orthorhombic Ca2Sn was studied in self-consistent phonons (a learned potential corrected by r2SCAN, on DFT's structure as the potential relaxed it when warm), where its degree of anharmonicity at 600 K (SCPH, machine-learned potential corrected to r2SCAN) equals 0.29.
monoclinic GeIr2Se2S (space group P2_1) was studied in r2SCAN+rVV10, where its cell volume per atom equals 17.1 A^3/atom.
tetragonal NaAgO (space group I4/mmm) was studied in r2SCAN meta-GGA, where its electron effective mass for density of states calculations equals 0.665 mₑ, its smallest principal value of the conduction-band effective mass tensor equals 0.474 mₑ, its effective electron mass m_n* in the direction of largest mass equals 1.441 mₑ, its energy separation to the next conduction band at the CBM equals 1.52 eV, its hole DOS mass equals 4.113 mₑ and its m_h* along the lightest direction equals 2.617 mₑ.
Within r2SCAN+rVV10, dolomite-type BaTi(BO3)2 (space group R-3) is found to have a low-frequency dielectric constant of 16.3. Measurements on BaTi(BO3)2 (R-3) find a static permittivity of 11.5 (ceramic, microwave frequency).
Within r2SCAN meta-GGA, tetragonal Sc2RuAg2 (space group I4/mmm) is found to have a phonon-limited resistivity at 300 K along the most conductive direction (r2SCAN) of 9.90 uOhm cm, a resistivity anisotropy ρ_max/ρ_min (r2SCAN) of 2.43, a ρ_ph(77 K) from Ziman's formula with r2SCAN of 2.62 uOhm cm, a r2SCAN relative temperature coefficient of the electron-phonon resistivity, d(ln ρ)/dT, at 300 K of 0.36 % per K, a r2SCAN Drude scattering time τ at 300 K of 18.4 fs and a Drude plasma frequency calculated with r2SCAN of 4.04 eV.
Within rev-vdW-DF2, rhombohedral LaGeI (space group R-3m) is found to have a net magnetization of 0.00 μB/atom.
Within r2SCAN meta-GGA, tetragonal Na3PO4 is found to have a ρ_calc of 2.79 g/cm³, a signed distance to the hull of all other phases (positive above) of -149 meV atom⁻¹ and an E_coh per atom of 4.62 eV per atom. When Na3PO4 (P-421c) is measured, the cohesive energy is 3550.7 kJ/mol (298 K).
Within r2SCAN meta-GGA, IrBe2Al (space group F-43m) is found to have a cell volume per atom of 11.5 A^3/atom.